[LAK on r2SCAN geometries] amorphous InGaZnO4 of low density (4.75 g/cm³), O atom (bonded to 2 In, 1 Ga and 1 Zn at 1.90 to 2.42 Å), defect-free, quenched sample 5 (remark: such values missed their lab check; a learned potential made the glass): quadrupole coupling C_Q of ¹⁷O = -2.84 MHz